pyrochlore Am2Hf2O7 was studied in r2SCAN meta-GGA, where its magnetic polarization J equals 0.93 T.